Computed values

r²SCAN+rVV10 with HSE06 band edges predicts that the orthorhombic SrN6(011)/SnSe(010) (Cmcm) interface, lattice match 2 has a valence band offset (SrN6 relative to SnSe) of -2.26 eV and a conduction band offset (SrN6 relative to SnSe) of 2.17 eV.

r²SCAN+rVV10 with HSE06 band edges predicts that I4/mmm Sr3Ti2O7(001) on I4/mmm Sr2TiO4(001) has a valence band offset (Sr3Ti2O7 relative to Sr2TiO4) of 0.0916 eV and a conduction band offset (Sr3Ti2O7 relative to Sr2TiO4) of 0.00950 eV.

r²SCAN+rVV10 with HSE06 band edges gives the cubic GaAs(110)/monoclinic Pb2O3(100) interface a valence band offset (GaAs relative to Pb2O3) of 0.780 eV and a conduction band offset (GaAs relative to Pb2O3) of 0.0984 eV.

r²SCAN+rVV10 with HSE06 band edges gives P63/mmc SrAgP(0001) on P63/mmc WSe2(0001) a valence band offset (SrAgP relative to WSe2) of 1.17 eV and a conduction band offset (SrAgP relative to WSe2) of 0.702 eV.